Relaxed structures from a DFT study of interstitial O near the interface of amorphous HfO2 on amorphous InGaZnO4

They can include metastable forms and reference structures, such as a clean host or a free molecule. Learned potentials proposed many of the starting structures, and made any amorphous part.

A periodic cell (Ga20Hf40In20O161Zn20, charge -2), relaxed in r2SCAN:
261
Lattice="11 0 0 0 11 0 0 0 26.3517" pbc="T T T"
O 7.888 1.085 0
Zn 7.158 5.191 0.095
O 5.965 8.491 0.1
In 1.518 9.336 0.294
O 5.019 0.146 0.53
O 4.134 5.781 0.525
O 0.214 5.867 0.628
Ga 1.069 4.263 0.746
O 3.284 8.327 0.675
O 8.623 6.476 0.791
In 9.528 2.237 0.858
Zn 5.103 2.056 1.021
O 10.81 8.177 1.155
O 7.691 9.837 1.348
Zn 7.02 7.658 1.546
In 4.718 9.549 1.801
In 1.865 1.044 1.942
Zn 7.197 0.573 1.992
O 0.615 2.764 1.956
O 0.678 10.358 1.952
O 6.801 5.435 2.06
In 9.596 9.588 2.096
Ga 0.526 6.766 2.249
O 3.613 2.137 2.321
O 6.513 2.324 2.402
O 1.838 5.105 2.362
In 3.529 6.519 2.392
O 9.162 3.846 2.585
Ga 8.607 5.744 2.588
O 9.169 0.955 2.698
O 5.258 7.755 2.782
O 8.431 7.846 2.893
O 3.148 10.409 2.923
Zn 6 4.032 3.047
O 1.837 7.802 3.02
Zn 2.87 3.601 3.259
O 5.881 10.734 3.418
O 10.344 6.075 3.538
Ga 1.513 9.591 3.62
Zn 4.273 0.842 3.74
Zn 8.17 2.527 3.725
In 0.073 4.021 3.697
O 4.393 4.797 3.68
O 1.234 0.737 4.148
O 10.431 9.421 4.11
In 10.213 0.543 4.636
O 7.801 5.978 4.626
In 5.862 7.143 4.664
In 9.143 7.764 4.789
O 1.821 3.939 4.903
Ga 6.828 10.344 4.921
O 6.816 3.264 5.022
O 3.666 6.887 4.958
O 10.141 2.784 5.144
O 8.19 0.613 5.294
O 3.776 1.765 5.367
O 7.2 8.633 5.361
O 2.036 9.455 5.469
In 3.557 4.895 5.66
Ga 7.279 4.793 5.922
Zn 5.462 2.185 6.047
In 2.041 0.725 6.093
Ga 3.014 8.066 6.167
O 5.662 5.646 6.306
O 5.95 0.151 6.356
O 10.992 10.865 6.556
O 9.957 7.639 6.663
O 4.71 8.521 6.82
Zn 0.448 8.925 6.829
Ga 10.69 3.166 6.868
Ga 7.772 1.035 7.092
O 8.33 4.956 7.436
O 0.061 4.854 7.498
O 1.85 7.497 7.464
Ga 4.867 10.202 7.502
O 1.032 2.047 7.603
O 6.497 2.313 7.698
O 9.239 2.253 7.728
O 3.265 4.542 7.662
Ga 9.739 6.163 7.685
Zn 5.621 7.023 7.7
O 3.137 10.814 7.724
Zn 1.728 5.685 8.163
O 8.478 10.713 8.172
In 10.435 0.529 8.473
O 7.263 7.298 8.684
In 7.846 3.502 8.931
O 0.601 9.629 8.883
O 5.76 10.463 9.068
Zn 2.064 2.38 9.151
In 7.579 9.229 9.245
Ga 4.245 4.588 9.295
O 4.563 6.499 9.255
Ga 2.391 10.059 9.266
Zn 5.536 1.443 9.431
O 10.283 6.755 9.397
O 3.975 2.718 9.561
O 6.129 4.509 10.004
O 3.661 8.967 10.004
O 2.446 5.458 10.135
Ga 10.911 8.425 10.118
O 2.18 0.533 10.294
O 7.219 1.986 10.269
O 10.121 1.036 10.453
In 6.361 6.624 10.547
Ga 3.196 7.2 10.536
O 9.081 4.018 10.564
O 9.273 9.119 10.631
Ga 9.673 5.737 10.817
O 1.362 2.823 10.931
O 1.429 7.955 11.072
O 6.502 8.792 11.067
Ga 4.958 9.891 11.096
In 8.327 0.629 11.345
O 5.106 0.721 11.321
Zn 0.692 0.636 11.569
In 3.42 1.872 11.569
Ga 1.752 4.458 11.648
O 8.204 6.465 11.625
Zn 6.762 3.305 11.705
O 0.057 5.257 11.903
O 4.574 6.785 11.878
O 3.534 3.945 12.126
In 9.915 3.203 12.371
O 0.29 9.956 12.526
In 8.593 8.471 12.574
O 4.265 9.454 12.774
O 7.976 2.158 12.865
Ga 4.492 5.26 12.877
Ga 1.089 8.34 12.956
O 7.991 10.498 13.003
O 6.191 4.52 13.085
O 10.835 1.568 13.188
O 2.669 1.019 13.305
O 10.416 7.504 13.337
O 2.049 6.699 13.422
Zn 5.537 8.28 13.487
O 1.237 3.931 13.573
Zn 7.765 5.77 13.636
O 7.225 7.617 13.834
O 9.444 4.59 13.903
Zn 10.37 10.732 13.965
Hf 0.254 5.728 14.098
Zn 3.312 10.332 14.159
Hf 1.48 2.145 14.458
Hf 7.44 0.944 14.598
O 4.286 5.529 14.705
O 1.867 8.864 14.71
O 5.675 2.238 15.037
Hf 3.006 7.139 15.257
O 4.719 8.231 15.314
O 9.017 10.874 15.333
Hf 5.673 4.215 15.396
O 0.709 0.318 15.491
O 7.371 5.124 15.507
O 8.457 2.33 15.69
O 6.123 10.807 15.711
O 2.924 2.647 15.831
O 1.663 5.66 15.802
O 0.119 2.792 15.887
O 10.217 6.016 15.856
O 3.362 10.75 16.049
Hf 9.204 4.263 16.095
Hf 10.029 1.161 16.549
Hf 4.552 1.259 16.517
Hf 1.293 9.726 16.711
Hf 5.867 9.015 16.785
O 7.519 7.971 16.926
O 2.401 7.852 17.108
O 10.799 8.242 17.11
O 5.444 4.241 17.331
Hf 0.595 6.394 17.426
Hf 1.777 3.348 17.468
O 10.883 4.322 17.609
O 8.299 4.656 17.799
O 10.485 10.598 17.761
O 5.095 7.375 17.892
O 5.861 1.44 18.025
Hf 9.03 8.72 18.132
Hf 6.745 6.09 18.23
O 9.316 1.943 18.279
O 3.481 2.27 18.256
O 2.236 10.242 18.333
O 2.101 5.145 18.526
O 5.082 9.892 18.492
O 7.925 10.361 18.486
O 1.027 1.936 18.576
Hf 3.53 8.465 19.002
Hf 5.235 3.172 19.183
Hf 9.778 3.739 19.231
O 10.529 6.118 19.269
O 8.082 7.209 19.265
Hf 9.668 0.368 19.626
O 1.623 7.747 19.633
Hf 6.307 0.215 19.74
Hf 2.56 0.82 19.664
O 5.735 5.276 19.702
O 9.975 9.101 19.897
O 6.835 2.446 20.182
O 8.382 4.699 20.238
O 4.553 1.218 20.351
Hf 1.35 5.757 20.358
O 0.518 0.189 20.578
O 0.384 4.003 20.607
O 4.216 7.527 20.626
O 2.997 9.896 20.585
O 9.623 2.211 20.785
O 4.144 3.755 20.808
O 8.101 0.108 20.882
Hf 9.234 6.452 20.917
Hf 0.756 9.113 21.019
O 2.269 1.976 21.344
O 5.995 9.809 21.359
Hf 4.62 5.635 21.589
O 0.126 6.996 21.678
Hf 0.378 2.205 21.845
Hf 7.675 3.478 21.78
O 2.5 5.861 21.968
O 8.052 7.67 21.97
Hf 4.159 9.18 22.24
Hf 4.132 2.273 22.339
O 6.532 5.179 22.278
Hf 7.917 9.685 22.33
O 9.181 5.018 22.436
O 2.058 8.652 22.548
O 10.126 9.511 22.477
O 4.09 0.153 22.81
O 6.15 2.453 22.847
O 4.958 7.269 23.056
O 4.149 4.249 23.263
O 0.57 0.77 23.394
O 8.647 2.73 23.427
Hf 1.483 6.936 23.449
O 0.44 3.335 23.478
Hf 6.974 6.758 23.525
O 8.45 10.93 23.919
O 6.944 8.788 23.969
O 3.164 1.97 24.205
Hf 9.679 4.362 24.285
Hf 10.36 10.332 24.319
O 0.002 5.992 24.405
O 3.902 9.225 24.48
O 6.048 0.384 24.634
Hf 7.124 2.14 24.71
O 8.529 6.21 24.668
O 2.908 6.308 24.68
Hf 4.055 0.191 24.885
O 0.614 8.592 24.881
Hf 1.157 1.993 24.97
O 5.836 5.894 25.091
Hf 4.021 4.419 25.239
Hf 4.426 7.453 25.458
O 9.156 9.086 25.573
Hf 7.292 10.028 25.645
O 5.462 3.031 25.733
O 8.188 3.703 25.718
Hf 10.007 7.18 25.812
O 10.723 0.736 25.855
O 10.781 3.364 25.899
O 2.374 3.525 26.048
O 2.306 0.357 26.137

A periodic cell (Ga20Hf40In20O161Zn20, net moment 2 μB), relaxed in r2SCAN:
261
Lattice="11 0 0 0 11 0 0 0 26.3517" pbc="T T T"
O 7.877 0.962 0.105
O 8.132 7.604 0.123
O 5.809 8.696 0.087
In 1.629 9.293 0.224
O 4.363 5.778 0.45
O 4.876 0.35 0.455
Ga 0.884 4.385 0.713
O 3.346 8.273 0.671
In 9.53 2.209 0.884
O 10.345 5.648 0.933
Zn 5.189 2.221 1.034
O 0.143 7.972 1.124
O 7.639 9.714 1.565
Zn 7.013 7.565 1.72
O 7.195 5.442 1.758
In 4.794 9.607 1.758
O 0.72 10.322 1.848
In 1.857 1.064 1.892
Zn 7.274 0.603 2.023
O 0.717 2.857 1.956
O 1.839 5.387 1.992
In 9.704 9.549 1.95
O 3.614 2.197 2.214
In 3.619 6.647 2.235
Ga 8.996 5.564 2.332
O 6.601 2.435 2.372
Ga 0.611 6.772 2.481
O 8.815 7.498 2.6
O 9.239 0.868 2.657
O 9.214 3.681 2.675
O 5.358 7.794 2.784
O 3.186 10.475 2.805
Zn 2.939 3.82 2.92
Zn 6.212 4.237 2.96
O 1.94 7.849 3.134
O 5.841 10.876 3.334
O 4.505 4.906 3.474
Ga 1.573 9.641 3.589
Zn 4.218 0.956 3.7
O 10.5 5.904 3.709
Zn 8.13 2.455 3.838
In 0.104 3.838 3.795
O 10.412 9.345 4.003
O 1.23 0.665 4.092
In 10.197 0.429 4.616
O 1.992 4.012 4.609
O 7.661 6.018 4.613
In 9.141 7.647 4.653
In 5.799 7.212 4.766
Ga 6.815 10.416 4.81
O 3.678 6.849 4.931
O 6.76 3.297 5.029
O 7.277 8.7 5.034
O 8.155 0.706 5.221
O 10.209 2.645 5.22
O 3.74 1.751 5.38
O 2.095 9.481 5.434
In 3.642 4.835 5.566
Ga 7.242 4.819 5.931
In 2.026 0.661 6.092
Zn 5.423 2.184 6.062
Ga 3.001 8.038 6.111
O 5.949 0.118 6.299
O 5.611 5.609 6.345
O 10.977 10.777 6.515
O 9.916 7.572 6.574
O 4.755 8.483 6.715
Zn 0.413 8.844 6.805
Ga 10.634 3.086 6.96
Ga 7.73 0.993 7.078
O 8.329 4.906 7.422
O 1.83 7.46 7.391
O 0.062 4.799 7.455
Ga 4.872 10.163 7.457
O 1.002 1.958 7.618
O 3.263 4.509 7.59
Ga 9.743 6.117 7.638
O 6.461 2.264 7.698
Zn 5.547 6.984 7.738
O 3.141 10.753 7.714
O 9.188 2.186 7.768
Zn 1.737 5.641 8.1
O 8.457 10.613 8.061
In 10.396 0.421 8.451
O 7.203 7.274 8.681
In 7.796 3.47 8.935
O 0.592 9.56 8.853
O 5.751 10.424 9.025
Zn 2.024 2.299 9.172
In 7.555 9.2 9.246
Ga 4.195 4.542 9.265
O 4.508 6.45 9.266
Ga 2.379 10.016 9.258
Zn 5.494 1.397 9.433
O 10.257 6.698 9.364
O 3.934 2.683 9.553
O 6.093 4.48 10.012
O 3.64 8.912 9.994
O 2.396 5.407 10.115
Ga 10.891 8.364 10.096
O 2.151 0.481 10.293
O 7.169 1.959 10.276
O 10.087 0.953 10.419
Ga 3.151 7.15 10.546
O 9.023 3.978 10.589
In 6.329 6.597 10.552
O 9.258 9.062 10.607
Ga 9.63 5.701 10.799
O 1.335 2.767 10.952
O 1.395 7.913 11.077
O 6.478 8.773 11.076
Ga 4.914 9.843 11.1
O 5.058 0.669 11.3
In 8.301 0.638 11.355
Zn 0.648 0.614 11.564
In 3.39 1.839 11.576
Ga 1.707 4.419 11.642
O 8.175 6.44 11.624
Zn 6.753 3.328 11.703
O 0.004 5.22 11.912
O 4.543 6.75 11.883
O 3.494 3.917 12.141
In 9.87 3.215 12.43
O 0.267 9.941 12.544
In 8.571 8.447 12.555
O 4.22 9.412 12.775
O 7.931 2.159 12.88
Ga 4.464 5.226 12.883
Ga 1.055 8.323 12.962
O 8.033 10.494 13.017
O 6.184 4.519 13.135
O 10.781 1.548 13.196
O 2.644 1.006 13.323
O 2.011 6.682 13.437
O 10.384 7.482 13.354
Zn 5.507 8.242 13.471
O 1.176 3.909 13.59
Zn 7.754 5.783 13.7
O 7.205 7.616 13.841
O 9.386 4.591 13.966
Zn 10.289 10.709 13.952
Hf 0.22 5.717 14.119
Zn 3.283 10.315 14.154
Hf 1.436 2.118 14.463
Hf 7.42 0.954 14.609
O 4.257 5.508 14.713
O 1.846 8.85 14.726
O 5.653 2.242 15.049
Hf 2.986 7.125 15.256
O 4.702 8.212 15.307
Hf 5.666 4.219 15.388
O 8.972 10.864 15.368
O 0.673 0.305 15.502
O 8.43 2.34 15.707
O 7.339 5.187 15.65
O 6.094 10.819 15.715
O 2.885 2.615 15.842
O 1.645 5.645 15.819
O 0.091 2.778 15.924
O 10.194 6.006 15.899
O 3.353 10.731 16.054
Hf 9.188 4.254 16.167
Hf 4.532 1.255 16.517
Hf 9.999 1.14 16.558
Hf 1.298 9.725 16.703
Hf 5.842 9.024 16.757
O 7.509 8.018 16.904
O 2.398 7.844 17.122
O 10.8 8.245 17.113
O 5.39 4.246 17.324
Hf 0.596 6.399 17.433
Hf 1.768 3.345 17.477
O 10.881 4.324 17.64
O 10.487 10.591 17.795
O 8.298 4.582 17.922
O 5.084 7.385 17.886
O 5.865 1.453 18.032
Hf 6.735 6.08 18.127
Hf 9.03 8.728 18.113
O 9.321 1.936 18.299
O 3.477 2.262 18.257
O 2.244 10.247 18.338
O 2.109 5.134 18.548
O 5.095 9.899 18.504
O 7.945 10.373 18.525
O 1.027 1.983 18.665
Hf 3.539 8.477 18.982
Hf 5.231 3.188 19.154
O 8.117 7.155 19.175
Hf 9.813 3.723 19.27
O 10.574 6.122 19.295
Hf 9.673 0.367 19.637
Hf 6.309 0.218 19.734
Hf 2.571 0.824 19.666
O 5.809 5.281 19.675
O 1.647 7.755 19.657
O 9.965 9.002 19.938
O 6.83 2.462 20.203
O 4.564 1.236 20.358
Hf 1.372 5.757 20.367
O 8.566 4.698 20.456
O 0.528 0.164 20.597
O 4.239 7.558 20.63
O 3.006 9.903 20.591
O 0.402 4.021 20.689
O 9.669 2.172 20.781
O 4.164 3.788 20.788
O 8.102 0.128 20.903
Hf 9.248 6.58 20.873
Hf 0.789 9.105 21.002
O 2.298 1.971 21.369
O 5.998 9.857 21.423
Hf 4.644 5.678 21.564
O 0.133 7.006 21.726
Hf 0.404 2.22 21.83
Hf 7.587 3.461 21.775
O 7.925 7.748 21.823
O 2.532 5.902 21.979
Hf 4.173 9.172 22.218
Hf 4.15 2.303 22.323
O 6.48 5.101 22.264
Hf 7.923 9.706 22.343
O 2.057 8.658 22.548
O 10.056 9.567 22.54
O 8.944 5.471 22.73
O 4.112 0.189 22.82
O 6.174 2.314 22.937
O 5.109 7.344 23.047
O 4.159 4.261 23.221
O 0.638 0.824 23.411
O 8.687 2.816 23.358
O 0.408 3.395 23.469
Hf 7.211 6.628 23.47
Hf 1.493 6.957 23.461
O 8.403 0.044 24.006
O 7.309 8.656 24.088
O 3.225 2.065 24.254
Hf 9.688 4.384 24.349
Hf 10.401 10.472 24.325
O 3.844 9.214 24.429
O 0.059 6.014 24.588
Hf 7.282 1.96 24.69
O 2.951 6.346 24.682
Hf 3.969 0.183 24.837
O 0.593 8.607 24.823
O 6.016 0.21 24.916
O 5.898 5.88 24.927
Hf 1.185 2.127 24.963
O 8.525 6.088 25.024
Hf 4.017 4.412 25.188
Hf 4.562 7.455 25.334
O 5.584 3.124 25.722
O 8.255 3.511 25.727
O 10.72 0.953 25.826
Hf 7.461 9.808 25.796
O 10.776 3.44 25.905
Hf 10.069 7.305 25.864
O 2.296 3.696 26.015
O 9.536 9.484 25.951
O 2.252 0.345 26.055
Zn 6.934 4.893 26.274

A periodic cell (Ga20Hf40In20O161Zn20, charge -2), relaxed in r2SCAN:
261
Lattice="11 0 0 0 11 0 0 0 26.3517" pbc="T T T"
O 7.885 0.901 0.081
O 8.168 7.791 0.128
O 5.795 8.689 0.084
In 1.589 9.322 0.216
O 4.332 5.799 0.459
O 4.855 0.318 0.558
Ga 0.875 4.386 0.718
O 3.311 8.304 0.67
In 9.531 2.187 0.842
Zn 5.111 2.163 1.01
O 10.334 5.669 0.971
O 0.103 7.985 1.108
O 7.188 5.46 1.647
Zn 6.971 7.55 1.602
O 7.593 9.786 1.656
In 4.772 9.649 1.778
In 1.863 1.057 1.871
In 9.644 9.484 1.922
O 0.665 10.345 1.856
Zn 7.197 0.642 2.006
O 0.68 2.852 1.954
O 1.817 5.392 2.001
In 3.559 6.705 2.2
O 3.569 2.228 2.273
Ga 8.95 5.584 2.347
O 6.528 2.467 2.37
Ga 0.556 6.771 2.461
O 8.744 7.484 2.639
O 9.164 0.998 2.698
O 9.182 3.736 2.682
Zn 6.097 4.29 2.707
O 5.328 7.795 2.754
Zn 2.909 3.866 2.923
O 3.134 10.465 2.865
O 1.886 7.849 3.139
O 5.793 10.896 3.412
O 4.506 4.949 3.479
Ga 1.52 9.646 3.591
Zn 4.174 0.967 3.723
O 10.489 5.926 3.743
Zn 8.061 2.499 3.763
In 0.066 3.848 3.785
O 10.359 9.352 3.997
O 1.188 0.666 4.114
In 10.15 0.449 4.589
O 1.961 4.032 4.62
O 7.644 5.95 4.589
In 5.777 7.117 4.685
In 9.102 7.639 4.665
Ga 6.782 10.362 4.839
O 3.656 6.837 4.968
O 6.825 3.161 5.15
O 7.205 8.631 5.089
O 10.208 2.656 5.234
O 8.152 0.591 5.281
O 3.703 1.76 5.426
O 2.027 9.453 5.462
In 3.624 4.81 5.573
Ga 7.231 4.758 5.912
In 1.983 0.654 6.094
Zn 5.409 2.134 6.084
Ga 2.973 8.03 6.135
O 5.927 0.086 6.344
O 5.6 5.558 6.338
O 10.935 10.787 6.525
O 9.881 7.578 6.589
O 4.697 8.473 6.782
Zn 0.385 8.853 6.78
Ga 10.616 3.088 6.963
Ga 7.712 0.977 7.081
O 8.301 4.908 7.428
O 1.794 7.458 7.42
O 0.035 4.797 7.487
Ga 4.836 10.151 7.492
O 0.977 1.96 7.64
O 3.235 4.499 7.604
Ga 9.712 6.117 7.642
Zn 5.549 6.963 7.703
O 3.109 10.764 7.729
O 6.43 2.22 7.754
O 9.167 2.187 7.774
Zn 1.715 5.639 8.099
O 8.427 10.638 8.143
In 10.38 0.432 8.456
O 7.192 7.261 8.679
In 7.781 3.46 8.932
O 0.568 9.569 8.868
O 5.712 10.399 9.073
Zn 2.023 2.301 9.172
Ga 4.186 4.54 9.261
O 4.505 6.446 9.255
In 7.537 9.183 9.257
Ga 2.353 10.013 9.263
Zn 5.497 1.392 9.444
O 10.233 6.704 9.369
O 3.926 2.683 9.566
O 6.083 4.474 10.009
O 3.614 8.908 10.001
O 2.394 5.403 10.123
Ga 10.875 8.363 10.097
O 2.154 0.479 10.307
O 7.17 1.96 10.302
O 10.089 0.965 10.433
In 6.319 6.582 10.546
Ga 3.145 7.144 10.536
O 9.019 3.974 10.586
O 9.245 9.063 10.623
Ga 9.625 5.694 10.8
O 1.329 2.77 10.956
O 1.38 7.902 11.074
O 6.465 8.75 11.085
Ga 4.912 9.844 11.081
O 5.061 0.671 11.316
In 8.303 0.621 11.355
Zn 0.652 0.619 11.566
In 3.392 1.84 11.577
Ga 1.708 4.42 11.648
O 8.169 6.433 11.626
Zn 6.756 3.313 11.712
O 0.004 5.22 11.909
O 4.536 6.743 11.877
O 3.493 3.913 12.15
In 9.88 3.204 12.418
O 0.272 9.937 12.537
In 8.567 8.443 12.567
O 4.221 9.412 12.764
O 7.952 2.149 12.884
Ga 4.465 5.225 12.884
Ga 1.06 8.319 12.957
O 7.994 10.482 13.012
O 6.181 4.511 13.121
O 10.803 1.55 13.199
O 2.655 1.008 13.326
O 2.014 6.682 13.432
O 10.387 7.484 13.358
Zn 5.509 8.247 13.464
O 1.187 3.915 13.588
Zn 7.756 5.767 13.688
O 7.2 7.602 13.84
O 9.401 4.585 13.954
Zn 10.338 10.709 13.967
Hf 0.225 5.717 14.122
Zn 3.3 10.316 14.155
Hf 1.457 2.127 14.47
Hf 7.431 0.943 14.606
O 4.267 5.514 14.712
O 1.856 8.854 14.715
O 5.665 2.24 15.048
Hf 2.992 7.133 15.256
O 4.708 8.219 15.303
O 8.996 10.859 15.348
Hf 5.667 4.216 15.395
O 0.701 0.311 15.493
O 7.351 5.163 15.616
O 8.443 2.33 15.698
O 6.109 10.815 15.713
O 2.905 2.63 15.841
O 1.653 5.65 15.813
O 0.099 2.782 15.911
O 10.201 6.002 15.894
O 3.369 10.739 16.048
Hf 9.202 4.245 16.161
Hf 10.016 1.143 16.549
Hf 4.552 1.258 16.527
Hf 1.317 9.729 16.713
Hf 5.856 9.02 16.764
O 7.527 8.022 16.884
O 2.412 7.849 17.115
O 10.816 8.245 17.098
O 5.399 4.241 17.325
Hf 0.608 6.401 17.443
Hf 1.79 3.354 17.486
O 10.898 4.323 17.632
O 10.521 10.594 17.77
O 8.304 4.585 17.894
O 5.103 7.38 17.882
O 5.882 1.451 18.029
Hf 6.748 6.075 18.149
Hf 9.044 8.727 18.106
O 9.335 1.933 18.276
O 3.496 2.267 18.259
O 2.271 10.257 18.332
O 2.122 5.143 18.547
O 5.122 9.896 18.504
O 7.964 10.374 18.497
O 1.044 1.981 18.646
Hf 3.561 8.48 19.01
Hf 5.25 3.186 19.177
O 8.126 7.165 19.167
Hf 9.836 3.712 19.269
O 10.583 6.138 19.278
Hf 9.711 0.36 19.628
O 1.663 7.764 19.649
Hf 6.339 0.222 19.747
Hf 2.598 0.823 19.68
O 5.833 5.274 19.681
O 9.987 9.033 19.908
O 6.863 2.467 20.191
O 4.593 1.242 20.355
O 8.565 4.694 20.405
Hf 1.383 5.778 20.382
O 0.574 0.161 20.579
O 4.256 7.552 20.634
O 3.046 9.914 20.585
O 9.735 2.153 20.737
O 0.409 4.039 20.677
O 4.204 3.796 20.812
O 8.137 0.12 20.88
Hf 9.254 6.57 20.882
Hf 0.791 9.111 21.022
O 2.325 2 21.353
O 6.022 9.878 21.429
Hf 4.639 5.697 21.613
O 0.142 7.014 21.706
Hf 0.437 2.227 21.839
Hf 7.579 3.517 21.774
O 7.938 7.749 21.809
O 2.533 5.915 21.988
O 6.485 5.141 22.284
Hf 4.179 9.22 22.263
Hf 7.952 9.702 22.346
Hf 4.173 2.301 22.362
O 2.077 8.664 22.54
O 10.12 9.554 22.5
O 8.962 5.475 22.67
O 4.093 0.214 22.833
O 6.197 2.352 22.909
O 5.124 7.388 23.074
O 4.159 4.279 23.237
O 8.742 2.819 23.261
O 0.713 0.834 23.393
O 0.5 3.404 23.454
Hf 7.263 6.622 23.521
Hf 1.471 6.977 23.501
O 8.547 0.095 23.915
O 7.452 8.641 24.085
O 3.326 2.083 24.321
Hf 9.708 4.358 24.322
Hf 10.472 10.477 24.304
O 3.865 9.245 24.446
Hf 7.371 1.797 24.588
O 0.014 6.031 24.554
O 6.146 0.131 24.69
O 2.932 6.367 24.689
O 0.604 8.599 24.804
Hf 4.129 0.189 24.918
O 5.888 5.892 24.929
Hf 1.252 2.134 24.966
O 8.512 5.881 25.038
Hf 4.046 4.404 25.216
Hf 4.554 7.465 25.337
O 8.311 3.357 25.685
O 10.751 0.996 25.785
O 5.587 3.164 25.778
Hf 7.488 9.787 25.848
O 10.813 3.469 25.878
Hf 9.957 7.308 25.874
O 9.607 9.59 25.947
O 2.264 0.354 26.05
O 2.321 3.696 26.056
Zn 7.024 4.808 26.167
